Compound; Symmetry; Case; expt.; Theory; Remark; Result
MgCd4S2Te3; R3m; -; -; GGA-PBEsol; -; average volume per atom 30 A^3/atom
intermetallic HgNi; Pm3̄m; -0.75% equibiaxial strain in (001); -; PET-MAD-S 1.6 (machine-learned potential); -; min. optical phonon freq. at Γ (imag. as negative) 173.8 cm⁻¹
intermetallic Rh₃PtAl₄; Pmmm; -; -; GGA-PBEsol; -; average volume per atom 13 A^3/atom
magnesium zinc oxide (MgZn₃O₄); P3m1; +2.25% strain applied along the [0001] axis; -; CHGNet 0.3.0 (machine-learned potential); -; average volume per atom 12 A^3/atom
Cs2AgAs; Cmcm; +4.5% biaxial strain in the (001) plane, other dimensions held; -; r2SCAN+D4; without LO-TO splitting; highest optical phonon frequency at Γ 203 cm⁻¹
manganese gallium germanide (MnGaGe); P4/nmm; -; ordered moment 1.66 μB (Cu2Sb type, for Mn, M(I) site); r2SCAN+rVV10; -; "density of states within about 0.2 eV of the Fermi energy 0.500 states/eV per atom; degree of spin polarisation around EF -14.48 %; maximum site-projected spin moment 3.175 Bohr magnetons"
MgCdZnO3; P3m1; -; -; HSE; -; theoretical smallest direct gap 1.857 eV
MgZn₄Se₂Te₃; R3m; -; -; r²SCAN; -; directionally averaged hole effective mass (harmonic mean) 0.302 m0